Calculated properties

Calculations on K2Mn3HfF12 (No. 166) with PBE+U yield an atomic volume of 19 Å³/atom.

With RPBE, we obtain for In2GaSb3 (No. 156) (remark: without LO-TO splitting) an ω_max(Γ) of 194 cm^-1.

Calculations on CoAl (No. 10) with DFT (PBE) yield a lattice parameter a of 4.092 Å, a b lattice parameter of 2.783 Å, a c-axis lattice parameter of 8.541 Å, a ρ_calc of 5.948 g/cm3, a nearest-neighbor distance averaged over all atoms of 2.459 Å and a lattice parameter β (conventional cell) of 99.49 °. When CoAl (B2, Pm-3m) is measured, the density is 6.14 g/cm³ (from lattice parameters).

With r2SCAN meta-GGA, we obtain for Sr2PbTiO6 (No. 123) an electron effective mass of 0.22 m₀.

Calculations on Nb4VN5 (No. 187) (+2% biaxial strain in the (0001) plane, other dimensions held) with DFT (PBE) yield a calculated band gap of 0.0 eV.

Calculations on Ga2S2Te (No. 109) (+2.4% biaxial strain in the (001) plane) with DFT (PBEsol) yield an electron effective mass of 0.42 m₀.

Calculations on Al2PAs (No. 160) with DFT (PBE) yield a calculated band gap of 1.3 eV.

Calculations on a sheet of NbSSe (+0.75% uniaxial strain in its plane, at right angles to a shortest lattice vector) with r2SCAN meta-GGA (remark: doubtful) yield a work function φ of 5.8 eV.

With optB88-vdW, we obtain for a sheet of InOCl (-1.2% biaxial strain in its plane) (remark: without LO-TO splitting) an ω_max(Γ) of 648 cm^-1.

Calculations on LuInGa2O6 (No. 164) (-2% biaxial strain in the (0001) plane) with HSE06@PBE yield a calculated direct band gap of 4.162 eV.

With r2SCAN meta-GGA, we obtain for ScTaO4 (Cmc21) (-1.2% uniaxial strain along [100]) an atomic volume of 13 Å³/atom.

Calculations on Ga2AlN3 (No. 156) (-2.4% uniaxial strain along [11-20]) with DFT-LDA yield a lattice parameter a of 3.130 Å, a c-axis lattice parameter of 15.31 Å, a ρ_calc of 5.420 g/cm3, a nearest-neighbor distance averaged over all atoms of 1.894 Å, a shortest Ga–neighbor distance in the first coordination shell of 1.906 Å and a maximum distance from Ga to its first-shell neighbors of 1.938 Å.